DFT results

Cs2MgSi (Cmcm) by PBEsol -> enthalpy of formation 0.04 eV per atom
InGaAl5As7 (R3m) by HSE06 -> Debye temperature ΘD from the average sound velocity 363.3 K
SrCd4Ge3 (P4/mmm) by HSE06 -> enthalpy of formation -0.17 eV per atom
MnFeGe (Pmmn), +2.4% biaxial strain in the (001) plane, other dimensions held by PBEsol -> net magnetization 1.63 μB per atom
Hf3MoC4 (I4/mmm) by PET-OMAD-S (machine-learned potential) -> enthalpy of formation -0.75 eV per atom
Pb2Cd4Se3Te3 (Cm) by PBEsol -> directionally averaged hole effective mass (harmonic mean) 0.713 m0
AgGaSeSO8 (Cm) by SCAN+rVV10 -> mean atomic volume 12.4 Å3/atom
RhSn2 (Cmce), +2% uniaxial strain along [100] by r²SCAN -> longest Rh–neighbour distance in the first coordination sphere 2.955 angstrom, average lateral strain -0.504 %
ZrTaSnS6 (Cm) by r2SCAN+D3(BJ) -> density of states within about 0.2 eV of the Fermi energy 0.248 states/eV per atom
VMo2Se4Te2 (P3m1) by rev-vdW-DF2 -> enthalpy of formation -0.52 eV per atom
Mo3VTe8 (Pmm2) by HSE06 -> calculated band gap 0.00 eV
GdCoPb5 (P4/mmm), +1% biaxial strain in the (001) plane by PBEsol -> density of states within about 0.2 eV of the Fermi energy 0.672 states/eV per atom, near-EF spin polarization -27.34 %, maximum local spin moment 6.927 Bohr magnetons, energy relative to the unstrained structure 1.280 meV/atom, mean biaxial stress (tension positive) 0.876 GPa